## Mn5Al (Cmmm)
r²SCAN results
resistivity times mean free path along worst axis: 14.8 ×10⁻¹⁶ Ω m²